Computed values

The (0001) surface of Ni6ZnGa8 (R-3) (9.7 Å film) was studied in r2SCAN+rVV10, where its calculated VBM–CBM gap equals 0.00 eV.

Within DFT-HSE06, the (101) surface plane of WNb₄Si₃ (I4/mcm) (t_film = 6.7 Å) is found to have a calculated VBM–CBM gap of 0.00 eV.

The (100) surface plane of In₂Au₃Pd₄ (C2/m) (t_film = 8.3 Å) was studied in r2SCAN+rVV10, where its calculated VBM–CBM gap equals 0.00 eV.

Within WC, the (001) surface plane of Ba₂P (Fd-3m) (t_film = 16.4 Å) is found to have a calculated VBM–CBM gap of 0.00 eV.

The (10-10) surface plane of SnPd₅ (R32) (t_film = 6.9 Å) was studied in DFT-HSE06, where its calculated VBM–CBM gap equals 0.00 eV.

Pt₂Nb₃Zr₃ (R32) was studied in DFT-HSE06, where its calculated VBM–CBM gap equals 0.00 eV.

The (010) surface of PbSnS2 (C2/m) (4.1 Å film) was studied in DFT (LDA), where its calculated VBM–CBM gap equals 1.35 eV. As measured, bulk PbSnS2 (Pnma) has an optical gap of 1.05 eV.

Within DFT-HSE06, the (101) surface plane of Al₂BaSi₂ (I4/mmm) (t_film = 4.0 Å) (remark: doubtful) is found to have a calculated VBM–CBM gap of 0.26 eV.